Simulation summary

SnCd3Se2Te2 [C2/m] (on the lattice of SnGe3Se2Te2) was studied in r²SCAN, where its electronic density of states near the Fermi level (within about 0.2 eV) equals 0.104 states/eV per atom.
NbReS2Se2 [P-6m2] was studied in revTPSS, where its electronic density of states near the Fermi level (within about 0.2 eV) equals 0.669 states/eV per atom, its spin polarization around the Fermi energy equals 21.22 % and its largest on-site spin moment equals 0.399 Bohr magnetons.
SiIn [I-4m2] was studied in GGA-PBEsol, where its electronic density of states near the Fermi level (within about 0.2 eV) equals 0.485 states/eV per atom and its ⟨v$_{F}$⟩ equals 10.37 10⁵ m/s.
Within GGA-PBE, TaVS$_{5}$ [I4mm] is found to have an electronic density of states near the Fermi level (within about 0.2 eV) of 0.575 states/eV per atom.
Within r²SCAN, a sheet of NbSSe is found to have an electronic density of states near the Fermi level (within about 0.2 eV) of 0.917 states/eV per atom.
Within GGA-PBE, Li4NiPdAs4 [C2/m] is found to have an electronic density of states near the Fermi level (within about 0.2 eV) of 0.192 states/eV per atom.
Within GGA-PBEsol, Sc$_{3}$TiO$_{6}$ [P-62m] is found to have an electronic density of states near the Fermi level (within about 0.2 eV) of 0.481 states/eV per atom, a spin polarization around the Fermi energy of 52.64 % and a largest on-site spin moment of 0.384 Bohr magnetons.
Ge$_{3}$SiC$_{2}$ [P3m1] was studied in LDA, where its electronic density of states near the Fermi level (within about 0.2 eV) equals 0.300 states/eV per atom.
Within GGA-PBEsol, FeNi$_{7}$ [Cmmm] (-2.4% uniaxial strain along [001]) is found to have an electronic density of states near the Fermi level (within about 0.2 eV) of 1.245 states/eV per atom, a spin polarization around the Fermi energy of -73.00 %, a largest on-site spin moment of 2.730 Bohr magnetons, a strain-induced change in total energy of 6.207 meV/atom and a uniaxial stress (tension positive) of -8.102 GPa.
Within GFN1-xTB (tight binding), CGeSi$_{4}$ [Imm2] is found to have an electronic density of states near the Fermi level (within about 0.2 eV) of 0.040 states/eV per atom.
Within LDA, KYAl8 [C2/m] is found to have an electronic density of states near the Fermi level (within about 0.2 eV) of 0.296 states/eV per atom.
Within LDA, PtSn$_{4}$ [Ccce] (-1.5% biaxial strain in the (001) plane) is found to have an electronic density of states near the Fermi level (within about 0.2 eV) of 0.283 states/eV per atom, a strain-induced change in total energy of 4.962 meV/atom and an average in-plane stress (tensile positive) of -2.518 GPa.
Within r²SCAN, W$_{3}$Mn [R-3m] is found to have an electronic density of states near the Fermi level (within about 0.2 eV) of 0.751 states/eV per atom, a ⟨v$_{F}$⟩ of 4.176 10⁵ m/s, a spin polarization around the Fermi energy of 40.82 % and a largest on-site spin moment of 2.582 Bohr magnetons.
Within GGA-PBE, YTiO$_{3}$ [Pm-3m] is found to have an electronic density of states near the Fermi level (within about 0.2 eV) of 0.383 states/eV per atom.
ZrCl$_{3}$ [P6$_{3}$/mcm] (+1.5% uniaxial strain along [1-100], other dimensions held) was studied in PBE+D3(BJ) (remark: doubtful), where its electronic density of states near the Fermi level (within about 0.2 eV) equals 0.387 states/eV per atom.
NiAs-type PtSb [P63/mmc] was studied in GGA-PBEsol, where its electronic density of states near the Fermi level (within about 0.2 eV) equals 0.469 states/eV per atom and its ⟨v$_{F}$⟩ equals 7.819 10⁵ m/s.